Simulation summary

WC gives Ge3SnSi2N8 [C2] (remark: doubtful: it includes the strain energy of another functional's geometry) an energy of mixing from Ge3Si3N8 and Ge3Sn3N8 in the C2 structure of 17.04 meV/atom.